First-principles data

CH2CHCH2 adsorbed on Si-terminated NiSi2(111) precovered with 15.6 Ni per nm², 1.15 nm² cell by rev-vdW-DF2 -> total net Bader charge summed over the adsorbate atoms -0.22 e, work function change upon adsorption, ΔΦ -0.36 eV, wavenumber of the stiffest harmonic adsorbate mode 3108 cm-1
hydrogenated amorphous silicon, with 10% H (modelled as H12Si108), reaction Si-H + CH3OH → Si-OCH3 + H2 of one molecule with one Si-H bond, at one 1.49 Å bond picked as typical, with the attacked Si bonded to 1 H and 3 Si, and the leaving H to 1 Si, before the molecule comes by r2SCAN+rVV10 (remark: a learned potential made the glass) -> partial charge of the attacked silicon from Bader analysis 0.66 e, net Bader charge on the departing H -0.63 e
otherwise clean Ge(001)-2x1 strained in plane by +1.5%, reaction GeH3* → GeH2* + H* (decomposition of an adsorbed fragment; the group's H moves to a surface Ge atom that is two bonds from its site, and its Ge atom bonds to a surface Ge atom that is two bonds from its site) at the two atoms of one dimer (Ge-GeH3 and Ge-H), 2.64 nm² surface cell by rev-vdW-DF2//r2SCAN+rVV10 (remark: not checked against measurements) -> reaction energy to the product at the most stable site found -0.21 eV
gaseous PH(hmds), name: (bis(trimethylsilyl)amido)hydridophosphorus by ωB97M-V//ωB97X-D3(BJ) (remark: not checked against measurements) -> AEA 1.17 eV
tetragonal MgZnSe2 (space group P-4m2, #115), Hf substitutional on Mg (HfMg), ordered compound, μi set to the pure elements by r2SCAN+rVV10 with HSE06 band edges (remark: not checked against measurements) -> formation energy with the Fermi level at midgap 1.07 eV, defect charge state q (EF at midgap) 2 e
HfZrO4 (space group Pc), Al on Hf's site next to N on O's site, polar orthorhombic phase, Hf and Zr in alternate (001) planes, charge +1, spin 1/2, on the O site with 2 Hf and 1 Zr at a mean 2.11 Å, about C1 symmetry, nucleus: O with 1 N at 1.40 Å, 1 Hf at 2.15 Å and 1 Zr at 2.29 Å, 1.4 Å from the atom with the most spin by DD-PBE0 on HSE06 geometries -> ¹⁷O isotropic hyperfine coupling constant -7.33 MHz, uniaxial hyperfine constant b of the oxygen-17 nucleus (A∥ = a + 2b) -19.4 MHz, ¹⁷O quadrupole coupling constant -11.6 MHz, spin-up minus spin-down electron count in the atom's Voronoi cell 0.102 electrons
aqueous-phase Si–Si bond scission in the SiH(OH)2-SiH3 cluster model of Si through acid hydrolysis by H3O⁺, direct mechanism with no adduct intermediate, 3 additional explicit waters, etchant concentration 1 mol/L by B3LYP-D4/C-PCM (remark: this method missed its lab check; probably too high, as the hydronium must stay beside the bond) -> Gibbs free energy rise ΔG (25 °C, between the two barrier-defining points of ωB97M-V) 151.9 kJ mol⁻¹
gaseous TaCl4(OCH2CF3), name: tetrachloro(2,2,2-trifluoroethoxo)tantalum by G0W0@ωB97X-D3(BJ)//ωB97X-D3(BJ) (remark: not checked against measurements) -> electron binding energy of occupied level 19, numbered downward from the highest with degenerate levels taken together 20.7 eV, electron binding energy of occupied level 20, numbered downward from the highest with degenerate levels taken together 22.8 eV, electron binding energy of occupied level 21, numbered downward from the highest with degenerate levels taken together 24.8 eV, electron binding energy of occupied level 22, numbered downward from the highest with degenerate levels taken together 25.0 eV, electron binding energy of occupied level 23, numbered downward from the highest with degenerate levels taken together 25.2 eV, electron binding energy of occupied level 24, numbered downward from the highest with degenerate levels taken together 25.5 eV
cubic aluminium antimonide (space group F-43m, #216), Al primary knock-on atom (PKA), PKA bonded to 4 Sb, 144-atom supercell, T = 0 K, recoil about 3° off [-1-1-1] and 68° from the direction to a bonded neighbor, impact parameter 2.3 Å with the Sb atom 4.6 Å ahead, single trajectory at a PKA energy of 24.8 eV by r2SCAN molecular dynamics -> PKA displacement magnitude Δr(t = 406.33 fs) 1.70 Å, PKA displacement magnitude Δr(t = 606.57 fs) 2.73 Å, PKA displacement magnitude Δr(t = 912.96 fs) 2.76 Å, PKA displacement magnitude Δr(t = 1365.85 fs) 2.50 Å
prereaction complex for gas-phase formation of Ti(OH)2I2 and HI from Ti(OH)I3 and H2O by protonolysis, spin multiplicity 1 by ωB97X-D3(BJ) -> Ti-I internuclear distance for the bond broken in going from reactants to products 2.60 Å, Ti-I Mayer bond order (bond broken by the reaction) 1.04, H-O internuclear distance for the bond broken in going from reactants to products 0.97 Å, H-O Mayer bond order (bond broken by the reaction) 0.94, Ti–O separation for the bond created by the reaction 2.25 Å, Mayer bond order of the new Ti–O bond made by the reaction 0.39
K atom occupying an Zr site in amorphous ZrB2, averaged over sites by RPBE on r2SCAN geometries (remark: not checked against measurements; a learned potential made the glass; sites were chosen for an easy hop of the host's atom) -> energy gained on bringing a Zr vacancy from far away to a neighbouring site 0.54 eV
freestanding ZrO2 membrane with (101) faces and 8 cation layers, derived from the polar oIII polymorph (Pca2_1), P ∥ c, 1 HF(ads) per face, 37 Å² cell by LDA on r2SCAN+rVV10 geometries (remark: not checked against measurements; includes the effect of the field from its faces' net charge; the bare film is only metastable; it may have no barrier to the lower form; only metastable) -> adsorption energy per HF relative to the bare film (negative if favorable) -2.884 eV